Computed values

crystal	symmetry	theory	result
SrEuAg2S2F2	P4mm	r2SCAN	R at λ = 450 nm 19 %; R at λ = 550 nm 18 %; R at λ = 633 nm 17 %; R at λ = 650 nm 17 %
lanthanum gold germanide (LaAu3Ge)	Cm	r2SCAN	minimum gold–germanium bond distance d_min 2.46 Å; minimum lanthanum–gold bond distance d_min 3.29 Å
Remeika phase Ce3Ru4Sn13	-	r2SCAN	formation enthalpy -0.4 eV per atom
cadmium nickel tin oxide (CdNiSnO4)	Imma	r²SCAN+U	net magnetic moment μ 0.0 μB/atom
KEuS2	R-3m	r²SCAN+rVV10	unscreened plasma frequency 1.27 eV; Fermi velocity vF (rms) 1.47 ×10⁵ m/s; resistivity–mean free path product (ρλ) 56.7 ×10⁻¹⁶ Ω m²; minimum plasma frequency 0.38 eV; maximum plasma energy ħω_p 1.54 eV; ρλ product along the best axis 40.6 ×10⁻¹⁶ Ω m²
gallium tin selenide (Ga2SnSe4)	Cccm	HSE06	calculated smallest direct gap 2.11 eV; calculated electronic band gap Eg with SOC included 1.99 eV; calculated SOC-corrected minimum direct gap 2.07 eV
intermetallic TiMo	Imma	r2SCAN	size of the Mo NMR quadrupolar coupling CQ 1.75 MHz; position of the highest-frequency peak in the molybdenum NQR spectrum 0.522 MHz
Nb2VIr9	P4/mmm	r2SCAN	density of states at the Fermi energy including spin-orbit interaction 0.37 per eV per atom; atomization energy per atom with SOC 6.86 eV per atom
Ni2RhCu2	C2/m	r2SCAN	ρλ along the worst axis 11.7 ×10⁻¹⁶ Ω m²; spin polarization P of the electric current 34 %
Eu(CO3)F	C2	r2SCAN	energy separation between the spin-up and spin-down valence band maxima 0.24 eV; opposite-spin conduction band edge above the CBM 4.19 eV
BaPdZn11	C2/m	r2SCAN	density of states at the Fermi level 0.41 per eV per atom
Zr8MoSn2	Immm	r2SCAN	volume 22 Å^3/atom